r²SCAN run on RhCu2Al4 (No. 65), -2% equibiaxial strain in (001) finished: D(E) averaged from about 0.2 eV below to about 0.2 eV above E_F = 0.233 states/eV per atom, mean biaxial stress (tension positive) = -6.170 GPa
vdW-DF-C09 run on RuPt2Ni2Ga5 (P4mm), at 6 GPa finished: D(E) averaged from about 0.2 eV below to about 0.2 eV above E_F = 0.414 states/eV per atom
GGA-PBEsol run on TiV2CrN4 (No. 160), constrained to the TiNb2CrN4 lattice (remark: doubtful) finished: D(E) averaged from about 0.2 eV below to about 0.2 eV above E_F = 0.633 states/eV per atom, degree of spin polarisation around E_F = -16.80 %, maximum site-projected spin moment = 2.178 Bohr magnetons
r²SCAN run on IrCo4Ni2 (No. 160) finished: D(E) averaged from about 0.2 eV below to about 0.2 eV above E_F = 0.903 states/eV per atom, degree of spin polarisation around E_F = -56.80 %, maximum site-projected spin moment = 1.916 Bohr magnetons
r²SCAN run on HfZrTi2V2Ru2 (No. 115) (remark: not the ground state) finished: D(E) averaged from about 0.2 eV below to about 0.2 eV above E_F = 0.637 states/eV per atom, degree of spin polarisation around E_F = -64.88 %, maximum site-projected spin moment = 2.328 Bohr magnetons
GGA-PBEsol run on InB2NSb2 (No. 156), constrained to the GaB2NSb2 lattice finished: D(E) averaged from about 0.2 eV below to about 0.2 eV above E_F = 0.076 states/eV per atom, Hill-averaged shear modulus G_H = 60.47 GPa, Young's modulus (Voigt–Reuss–Hill average) = 158.9 GPa, second-order elastic constant C11 = 246.2 GPa, second-order elastic constant C12 = 97.43 GPa, second-order elastic constant C13 = 75.54 GPa
r²SCAN run on Ru2NiSi2 (No. 156) finished: D(E) averaged from about 0.2 eV below to about 0.2 eV above E_F = 0.814 states/eV per atom
HSEsol run on Rh3ReAs4 (Pm), +2% biaxial strain in the (001) plane, other dimensions held finished: D(E) averaged from about 0.2 eV below to about 0.2 eV above E_F = 0.383 states/eV per atom, ΔE vs. the undeformed cell = 16.61 meV atom⁻¹, mean biaxial stress (tension positive) = 8.443 GPa
r²SCAN run on Sc3TiSn2N2 (No. 156), +1.6% equibiaxial strain in (0001) finished: D(E) averaged from about 0.2 eV below to about 0.2 eV above E_F = 0.409 states/eV per atom, ΔE vs. the undeformed cell = 7.231 meV atom⁻¹, mean biaxial stress (tension positive) = 4.263 GPa
HSE run on CrIr3 (No. 221), strained +0.75% in shear between [110] and [001] finished: D(E) averaged from about 0.2 eV below to about 0.2 eV above E_F = 0.516 states/eV per atom, degree of spin polarisation around E_F = 40.84 %, maximum site-projected spin moment = 2.914 Bohr magnetons
vdW-DF3-opt2 run on C49 HfGe2 finished: D(E) averaged from about 0.2 eV below to about 0.2 eV above E_F = 0.271 states/eV per atom
r²SCAN run on D019 MoCo3 finished: D(E) averaged from about 0.2 eV below to about 0.2 eV above E_F = 0.638 states/eV per atom, degree of spin polarisation around E_F = 19.22 %, maximum site-projected spin moment = 0.810 Bohr magnetons
TPSS run on Sc2Ni3Cu3 (No. 155) finished: D(E) averaged from about 0.2 eV below to about 0.2 eV above E_F = 0.591 states/eV per atom
HSEsol run on RuNi2Pt2Pd (No. 123), -1% equibiaxial strain in (001) finished: D(E) averaged from about 0.2 eV below to about 0.2 eV above E_F = 0.503 states/eV per atom, degree of spin polarisation around E_F = -19.64 %, maximum site-projected spin moment = 1.206 Bohr magnetons
HSE run on CoGaAl (No. 131), +1% [001] uniaxial strain finished: D(E) averaged from about 0.2 eV below to about 0.2 eV above E_F = 0.319 states/eV per atom
vdW-DF-C09 run on Nb (R-3m) finished: D(E) averaged from about 0.2 eV below to about 0.2 eV above E_F = 1.381 states/eV per atom, mean magnitude of the group velocity on the Fermi surface = 4.375 10⁵ m/s